Computed values

Formula & Symmetry & Theory & Magnetic moment [μ_B/atom] \\
\hline
Li$_{2}$Be$_{3}$Te$_{4}$ & P-4m2 & r²SCAN+rVV10 & 0.0 \\
tsumoite (BiTe) & - & DFT-PBEsol & 0.0 \\